With r2SCAN, we obtain for the Zr2CN(11-20) surface (R-3m, #166) (4.9 Å thick film) an average distance from each atom to its closest neighbor of 2.250 angstrom, a height difference between the highest and lowest nuclei in the film of 3.297 angstrom and a smallest interatomic separation of 2.237 angstrom.

With PBE, we obtain for the ScGaAlN3(11-20) surface (P3m1, #156) (7.6 Å thick film) an average distance from each atom to its closest neighbor of 2.013 angstrom, a height difference between the highest and lowest nuclei in the film of 6.301 angstrom and a smallest interatomic separation of 1.900 angstrom.

With PBEsol, we obtain for the ZrVNi4(100) surface (C2/m, #12) (11.7 Å thick film) an average distance from each atom to its closest neighbor of 2.462 angstrom, a height difference between the highest and lowest nuclei in the film of 10.17 angstrom and a smallest interatomic separation of 2.406 angstrom.

Calculations on the (010) surface plane of Pb2ZrTiO6 (PZT 50/50) (Amm2, #38) (12.0 Å thick film) with PBE yield an average distance from each atom to its closest neighbor of 2.028 angstrom, a height difference between the highest and lowest nuclei in the film of 11.58 angstrom and a smallest interatomic separation of 1.730 angstrom.

Calculations on the L12 LiAl3(111) surface (20.9 Å thick film) with PBE yield an average distance from each atom to its closest neighbor of 2.826 angstrom, a height difference between the highest and lowest nuclei in the film of 19.00 angstrom and a smallest interatomic separation of 2.806 angstrom.

With PBE, we obtain for the ordered NiS0.5Se0.5(11-20) surface (P-6m2, #187) (3.6 Å thick film) an average distance from each atom to its closest neighbor of 2.253 angstrom, a height difference between the highest and lowest nuclei in the film of 2.454 angstrom and a smallest interatomic separation of 2.209 angstrom.

With PBE, we obtain for the (010) surface of WMoSi4 (Cmmm) (11.8 Å film) an average distance from each atom to its closest neighbor of 2.566 angstrom, a height difference between the highest and lowest nuclei in the film of 10.32 angstrom and a smallest interatomic separation of 2.522 angstrom.

With PBE+D3(BJ), we obtain for a sheet of CdI2-type tin diselenide (2-layer) an average distance from each atom to its closest neighbor of 2.729 angstrom, a geometric thickness (center to center of the outermost atoms) of 9.203 angstrom and an average spacing between neighboring layers of 6.007 angstrom.

With PBEsol, we obtain for the (11-20) surface of AgGaSeTe (P3m1) (3.8 Å film) (remark: doubtful: the cells may differ in a second way, such as a distortion that only some of them made, so their differences needn't come from the stated change) an average distance from each atom to its closest neighbor of 2.500 angstrom, a height difference between the highest and lowest nuclei in the film of 3.089 angstrom and a smallest interatomic separation of 2.462 angstrom.

With PBEsol, we obtain for the (11-20) surface of Li2SbNbO6 (R-3) (5.1 Å film) an average distance from each atom to its closest neighbor of 1.905 angstrom, a height difference between the highest and lowest nuclei in the film of 4.754 angstrom and a smallest interatomic separation of 1.767 angstrom.

With PBEsol, we obtain for a (111) film of CuNi3 (about 8 Å thick, with Ag for the outermost Cu) an average distance from each atom to its closest neighbor of 2.428 angstrom, a geometric thickness (center to center of the outermost atoms) of 6.867 angstrom and a distance from a substituted site to the nearest host atom in the film of 2.510 angstrom.

Calculations on the (010) surface plane of Si2N2O (disilicon dinitride oxide) (Cmc2_1, #36) (5.5 Å thick film) with r2SCAN yield an average distance from each atom to its closest neighbor of 1.627 angstrom, a height difference between the highest and lowest nuclei in the film of 4.202 angstrom and a smallest interatomic separation of 1.602 angstrom.

With r2SCAN, we obtain for the NaYbS2(11-20) surface (R-3m, #166) (3.9 Å thick film) an average distance from each atom to its closest neighbor of 2.577 angstrom, a height difference between the highest and lowest nuclei in the film of 2.171 angstrom and a smallest interatomic separation of 2.513 angstrom.

Calculations on the (110) surface of Rh2CdPb3 (Fmm2) (10.0 Å film) with PBE yield an average distance from each atom to its closest neighbor of 2.772 angstrom, a height difference between the highest and lowest nuclei in the film of 9.287 angstrom and a smallest interatomic separation of 2.712 angstrom.

Calculations on the TaRuNiAl(110) surface (P4mm, #99) (8.4 Å thick film) with PBEsol yield an average distance from each atom to its closest neighbor of 2.506 angstrom, a height difference between the highest and lowest nuclei in the film of 6.662 angstrom and a smallest interatomic separation of 2.433 angstrom.

Calculations on a (10-10) film of TaN (tantalum nitride) (thickness ~8 Å, W replacing the outermost Ta atoms) with PBE yield an average distance from each atom to its closest neighbor of 2.076 angstrom, a geometric thickness (center to center of the outermost atoms) of 5.579 angstrom and a distance from a substituted site to the nearest host atom in the film of 2.049 angstrom.